Computed values

an unsupported 6-cation-layer ZrO$_2$ (-111) slab cleaved from the monoclinic P21/c phase (bare, Ce_Zr doping, 1 per 44 Å² cell, dopants in the middle of the film) was studied in LDA on r2SCAN+rVV10 geometries (remark: not checked against measurements), where its incorporation energy per Ce dopant from fluorite-structure CeO$_2$, with monoclinic ZrO$_2$ as by-product equals 0.745 eV per Ce and its absolute change in vacuum-level offset upon doping equals 0.05 eV.